Simulation summary

As2Se2S in C2/m, (20-1) surface | r2SCAN+rVV10 | surface energy σ 0.31 J m⁻²